Formula; Symmetry; Case; Method; γ_surf [J m⁻²]
BaSnO2; P21/c; (0 0 1) surface, outermost layer O, subsurface Ba2Sn2O2; r2SCAN; 0.59
In2GeSe; I-42d; (1 1 0) surface, outermost layer In, subsurface GeSe; r2SCAN+rVV10; 0.60
YbCuW2O8; P2/c; (001) surface, ending in half a plane of YbCu over O; r2SCAN; 1.14
LaY5S6; C2/m; (0 0 1) surface, outermost layer half a layer of LaY2, subsurface 3 S; r2SCAN; 1.23